At the HISS level, alpha-iron disilicide (under biaxial strain of -0.8% in the (001) plane) shows a lowest optical-branch frequency at the BZ center (negative for an imaginary mode) of 245.7 cm-1.

At the HSEsol level, AlBN2 in Pm (+1.5% biaxial strain in the (100) plane) shows a theoretical lowest direct bandgap of 4.477 eV.

According to DFT-PBEsol, Gd₂Ru₃Pt in R3̄m, No. 166 has an atomic volume of 17.6 Å³/atom.

According to PBEsol+SOC, Mg₂Mn₂SiGe in Imma, No. 74 (remark: not the ground state) has a theoretical VBM–CBM gap of 0.00 eV.

According to DFT (r2SCAN), chalcopyrite Ga2AsP in I-42d has a mass per unit volume of 4.749 g/cm³, an average nearest-neighbour interatomic distance of 2.387 Å, a unit cell dimension a of 5.558 Å, a cell length c of 11.11 Å and an average nearest-neighbor distance around P (CN = 4) of 2.368 Å.

According to r²SCAN+rVV10, SnGeSb₂S₅ in R3m, No. 160 has a bulk modulus K of 29 GPa.

At the optB88-vdW level, AlInO2Cl2 in Pmm2 shows a me* of 0.40 m_0.

At the DFT (LDA) level, Ca₂MnNi₂ in C2/m, No. 12 shows a density of electronic states g(E) within roughly 0.4 eV on either side of the Fermi level of 0.803 states/eV per atom and a maximum local spin moment of 3.215 μB.

At the DFT-PBEsol level, Ti₂ZrZn₃ in P4/mmm, No. 123 (remark: without LO-TO splitting) shows a highest phonon wavenumber at q = 0 (without LO–TO splitting) of 244 cm-1.

At the DFT (r2SCAN) level, Pb4SSe2Te in P4/mmm shows a unit cell dimension a of 4.410 Å, a cell length c of 12.44 Å, a mass per unit volume of 7.868 g/cm³ and an average nearest-neighbour interatomic distance of 3.034 Å.

At the EAM (force field) level, Ni₂CuAl₃ in Cmmm, No. 65 shows an atomic volume of 13.5 Å³/atom.

At the Stillinger-Weber (force field) level, Zn₂Hg₂SSe₃ in P3m1, No. 156 shows a Hill shear modulus of 25.30 GPa, an isotropic Young's modulus in the Voigt–Reuss–Hill (VRH) scheme of 67.11 GPa, an elastic tensor component C11 of 105.0 GPa, an elastic tensor component C12 of 49.70 GPa, an elastic tensor component C13 of 43.03 GPa and an elastic tensor component C33 of 99.30 GPa.